surface obtained by adsorbing 1.5 HF per nm² on the bare (111) face of bixbyite-structured Y₂O₃, 1.94 nm² surface cell by r²SCAN+rVV10 → average Bader charge on added H atoms coordinated to 1 O 0.56 e, mean bonded H-O interatomic distance, added H attached to 1 O 0.961 angstrom
initially pristine wurtzite-phase ZnO (10-10) after 1 O → 2 Br exchange at 0.7 O per nm², 1.34 nm² surface cell by r²SCAN+rVV10 → average Bader charge on added Br atoms coordinated to 3 Zn -0.54 e, mean bonded Br-Zn interatomic distance, added Br attached to 3 Zn 2.562 angstrom